Computed values

Within r²SCAN, CdH2Se2O8 (space group P2_1/c, no. 14) is found to have an electron effective mass mn* (density of states) of 0.50 m_e, a NC (300 K) of 8.9e+18 cm⁻³, an energy difference between the first and second conduction bands of 0.98 eV, a hole eff. mass of 9.1 m_e, a hole DOS effective mass of 11 m_e and an effective valence band density of states (300 K) of 9.1e+20 cm⁻³.

C24H26N4S2 (space group P-1, no. 2) was studied in r2SCAN+rVV10, where its electron effective mass mn* (density of states) equals 5.6 m_e, its NC (300 K) equals 3.3e+20 cm⁻³, its energy difference between the first and second conduction bands equals 1.04 eV, its hole eff. mass equals 13 m_e, its hole DOS effective mass equals 11 m_e and its effective valence band density of states (300 K) equals 9.1e+20 cm⁻³.

Rb3U2Ge2O11 (space group P21/c) was studied in r2SCAN+U, where its electron effective mass mn* (density of states) equals 22 m_e, its NC (300 K) equals 2.6e+21 cm⁻³, its ΔE to next CB (same spin) equals 0.00 eV, its ΔE from CBM to opposite-spin CBM equals 0.01 eV, its hole DOS effective mass equals 24 m_e and its effective valence band density of states (300 K) equals 2.9e+21 cm⁻³.

Within r2SCAN+U, BaZnCo2F8 (space group P-1, no. 2) is found to have an electron effective mass mn* (density of states) of 0.89 m_e, a NC (300 K) of 2.1e+19 cm⁻³, a ΔE to next CB (same spin) of 0.28 eV, a hole DOS effective mass of 25 m_e, an effective valence band density of states (300 K) of 3.2e+21 cm⁻³ and a valence-band separation Ev1 − Ev2 within the VBM spin channel of 0.07 eV.